Within DFT-PBEsol, a thin film exposing the (110) face of ZrPd2In (t ≈ 9 Å, outermost In atoms replaced with Mg) is found to have a work function φ of 3.89 eV.

orthorhombic Mn5Ga6 (0 0 1) [#71] (film thickness 17.7 Å) was studied in DFT-HSE06, where its work function φ equals 4.28 eV.

Ga at the Al position (next to 8 Al, 2 Cu and 2 Ti) in tetragonal TiAgCuAl9 [#99] (substituted fraction x = 1/36) was studied in DFT-HSE06, where its substitution energy equals 0.07 eV.

A neutral O vacancy (next to 1 Si and 3 Zn) in MgZn3Si2O8 [Imm2] (28-atom cell, from the pure elements) was studied in SevenNet-0 (machine-learned potential), where its E_f equals 4.57 eV.

Au substituting for Ni (3-fold site) in Ti4NbNi3Ge4 [Pm] (1 in 6) was studied in r2SCAN+rVV10, where its electronic density of states near the Fermi level (within about 0.4 eV) equals 0.645 states/eV per atom.

Within PET-MAD-S 1.6 (machine-learned potential), monoclinic WP4 (0 0 1) [#15] (film thickness 8.1 Å) is found to have a surface energy of 1.18 J/m^2.

Within DFT-HSE06, neutral antisite Zr on the Hf sublattice (site 1 of 2) in rhombohedral Al4Hf2ZrC6 [#160] (52-atom cell, chemical potentials of the pure elements) (remark: doubtful: it includes the strain energy of another functional's geometry) is found to have an E_f of 0.07 eV.

Sb substituting for Bi in Sr4PBiO [I4mm] (1 in 5) was studied in vdW-DF, where its substitution energy equals -0.40 eV.

Within DFT-PBEsol, Sb at the Sn position (4-fold site) in monoclinic MgIr2Sn2 [#13] (substituted fraction x = 1/12) is found to have a substitution energy of 0.21 eV.

The (11-20) surface of NaHS [R3m] (6.6 Å film) was studied in DFT-HSE06, where its E_vac − E_CBM equals 1.95 eV.

Sb at the Te position (site 2 of 4) in tetragonal Hg8SeTe7 [#111] (substituted fraction x = 1/14) was studied in DFT-r2SCAN, where its lattice parameter a equals 6.490 Å, its lattice parameter c equals 13.14 Å, its mean distance between the dopant and its 4 nearest neighbours equals 2.729 Å and its relative change in volume per atom equals -0.413 %.

Within r2SCAN+D3(BJ), monoclinic Y2PtGa2 (0 1 0) [#12] (film thickness 8.5 Å) (remark: doubtful: the cells may differ in a second way, such as a distortion that only some of them made, so their differences needn't come from the stated change) is found to have an electronic density of states near the Fermi level (within about 0.2 eV) of 0.564 states/eV per atom.

Within HSE12s, tetragonal SrIr2SnSb (1 0 0) [#129] (film thickness 8.8 Å) is found to have a calculated bandgap energy of 0.00 eV.

Within BLYP, the (100) surface of LaCuCoP2 [I-4m2] (7.9 Å film) (remark: doubtful: it includes the strain energy of another functional's geometry) is found to have a surface energy of 0.76 J/m^2.

Within DFT-r2SCAN, Sb at the Nb position in orthorhombic Ag3NbS2Se2 [#35] (substituted fraction x = 1/4) is found to have a calculated widest band gap in the vicinity of the Fermi level of 1.415 eV and a calculated energy gap between occupied and unoccupied states of 1.415 eV.

Within N12, MgHg2S3 [Cmc21] is found to have a calculated bandgap energy of 1.01 eV.